Calculated properties

bare amorphous InGaZnO4, Si atom (in H8NSi3; bonded to 3 H and N; Si-N 1.80 Å) of reacted trisilylamine (split into H8NSi3 (on O and Zn) and H (on Ga)), coverage 0.86 per nm²
functional: PBEsol ΔSCF on r2SCAN+rVV10 geometries
remark: its lab check passed, but had no case like this; one small patch, and a learned potential made the glass; other products may be lower
core-level Si 2p3/2 binding energy (from the vacuum level of the adsorbate-free surface, calibrated to one measured line): 107.21 eV

pristine NiSi(010) in the Pnma setting with b as the smallest lattice parameter, Si atom (in C3H9Si; bonded to 3 C, and to Si of the surface) of reacted SiMe3Cl (split into C3H9Si (on Si) and Cl (on Si)), adsorbate coverage of 0.89 per nm²
functional: PBEsol ΔSCF on r2SCAN+rVV10 geometries
remark: its lab check passed, but had no case like this; the thin slab distorts; the surface is metastable, as it has a lower form; other products may be lower
core-level Si 2p3/2 binding energy (from the Fermi level, calibrated to one measured line): 99.49 eV
core-level Si 2p3/2 binding-energy shift (relative to the substrate's own line): -0.27 eV

clean Mo(110), Si atom (in SiH3; bonded to 3 H, and to 3 Mo of the surface) of the adsorbed product of the step SiH3(NiPr2) → SiH3* + NiPr2*, adsorbate coverage of 0.89 per nm²
functional: r2SCAN ΔSCF on r2SCAN+rVV10 geometries
remark: its lab check passed, but had no case like this; the product may have lower forms
core-level Si 2p3/2 binding energy (from the Fermi level, calibrated to one measured line): 99.71 eV

Si(111):H with a single H on every topmost Si atom, Si atom (in C3H9Si; bonded to 3 C, and to Si of the surface) of the adsorbed product of the step Si-H* + SiMe3(NMe2) → Si-SiMe3* + HNMe2, adsorbate coverage of 0.87 per nm²
functional: PBEsol ΔSCF on r2SCAN+rVV10 geometries
remark: its lab check passed, but had no case like this; the product may have lower forms
core-level Si 2p3/2 binding energy (from the vacuum level of the adsorbate-free surface, calibrated to one measured line): 104.60 eV
core-level Si 2p3/2 binding-energy shift (relative to the substrate's own line): 0.47 eV

dehydrated a-SiO2 surface carrying free OH groups (1.4 per nm²) alongside strained, exposed Si atoms, surface Si atom (bonded to 3 O, and to N of the adsorbate; 1.4 Å below the adsorbate-free surface's top heavy atom) beside reacted ZrCp(NMe2)3 (split into C9H17N2Zr (on O) and C2H6N (on Si)), adsorbate coverage of 0.69 per nm²
functional: HSE06 ΔSCF on r2SCAN+rVV10 geometries
remark: its lab check passed, but had no case like this; one small patch, and a learned potential made the glass; the surface is metastable, as it has a lower form; other products may be lower
core-level Si 2p3/2 binding energy (from the vacuum level of the adsorbate-free surface, calibrated to one measured line): 108.18 eV
core-level Si 2p3/2 binding-energy shift (relative to the substrate's own line): -0.67 eV

bare CoSi2(111) slab whose topmost trilayer is Si–Co–Si, surface Si atom (bonded to 3 Co and 2 Si, and to N of the adsorbate; level with the adsorbate-free surface's top heavy atom; one of 3 alike) beside intact adsorbed Ti(NMe2)4, adsorbate coverage of 0.91 per nm²
functional: RPBE ΔSCF on r2SCAN+rVV10 geometries
remark: its lab check passed, but had no case like this
core-level Si 2p3/2 binding energy (from the Fermi level, calibrated to one measured line): 99.49 eV
core-level Si 2p3/2 binding-energy shift (relative to the substrate's own line): 0.00 eV

clean (001) face of TiSi2 in the C54 structure, surface Si atom (bonded to 3 Si and 4 Ti, and to C of the adsorbate; 0.1 Å above the adsorbate-free surface's top heavy atom) beside intact adsorbed hexafluoroacetylacetone (enol), adsorbate coverage of 0.64 per nm²
functional: RPBE ΔSCF on r2SCAN+rVV10 geometries
remark: its lab check passed, but had no case like this; the thin slab distorts; the surface is metastable, as it has a lower form
core-level Si 2p3/2 binding energy (from the Fermi level, calibrated to one measured line): 99.59 eV
core-level Si 2p3/2 binding-energy shift (relative to the substrate's own line): 0.51 eV

bare RuAl(110) surface, Si atom (in C2H6Si; bonded to 2 C, and to 2 Ru of the surface) of reacted SiMe2Cl2 (split into C2H6Si (on Ru) and 2 × Cl (on Al and Ru)), adsorbate coverage of 1.00 per nm²
functional: PBEsol ΔSCF on r2SCAN+rVV10 geometries
remark: its lab check passed, but had no case like this; other products may be lower
core-level Si 2p3/2 binding energy (from the Fermi level, calibrated to one measured line): 99.32 eV

bare (0001)-oriented β-Si3N4 surface, surface Si atom (bonded to 3 N, and to C of the adsorbate; 0.2 Å below the adsorbate-free surface's top heavy atom; Si-N 1.62 to 1.88 Å, Si-adsorbate C 1.92 Å) beside reacted SiMe3(NMe2) (split into C4H11NSi (on N and Si), H (on N) and CH3 (on Si)), adsorbate coverage of 0.67 per nm²
functional: r2SCAN ΔSCF on r2SCAN+rVV10 geometries
remark: its lab check passed, but had no case like this; the surface is metastable, as it has a lower form; other products may be lower
core-level Si 2p3/2 binding energy (from the vacuum level of the adsorbate-free surface, calibrated to one measured line): 106.23 eV
core-level Si 2p3/2 binding-energy shift (relative to the substrate's own line): -0.58 eV
initial-state part of the Si 2p3/2 shift (relative to the substrate's own line): -0.50 eV
final-state (screening) part of the Si 2p3/2 shift (relative to the substrate's own line): -0.08 eV

Si0.5Ge0.5(100)(2×1) surface with one hydrogen atom bonded to each end of every dimer, surface Si atom (bonded to Si and 2 Ge, and to O of the adsorbate; level with the adsorbate-free surface's top heavy atom) beside reacted benzaldehyde (turned into C7H7O (with H from the slab, on Si)), adsorbate coverage of 0.82 per nm²
functional: r2SCAN ΔSCF on r2SCAN+rVV10 geometries
remark: its lab check passed, but had no case like this; one random arrangement of the alloy; other products may be lower
core-level Si 2p3/2 binding energy (from the vacuum level of the adsorbate-free surface, calibrated to one measured line): 104.79 eV
core-level Si 2p3/2 binding-energy shift (relative to the substrate's own line): 0.84 eV
initial-state part of the Si 2p3/2 shift (relative to the substrate's own line): 0.51 eV
final-state (screening) part of the Si 2p3/2 shift (relative to the substrate's own line): 0.33 eV

clean Cu(111), Si atom (bonded to 3 H, and to 2 Cu of the surface; one of 2 alike) of intact adsorbed Si3H8, adsorbate coverage of 1.14 per nm²
functional: r2SCAN ΔSCF on r2SCAN+rVV10 geometries
remark: its lab check passed, but had no case like this; partly dissociated, with a bond stretched by over 18%
core-level Si 2p3/2 binding energy (from the Fermi level, calibrated to one measured line): 99.81 eV

pristine monoclinic HfO2(-111), Si atom (in SiH3; bonded to 3 H, and to O of the surface) of reacted Si2H6 (split into SiH3 (on O) and SiH3 (on Hf)), adsorbate coverage of 0.76 per nm²
functional: PBEsol ΔSCF on r2SCAN+rVV10 geometries
remark: its lab check passed, but had no case like this; other products may be lower
core-level Si 2p3/2 binding energy (from the vacuum level of the adsorbate-free surface, calibrated to one measured line): 106.83 eV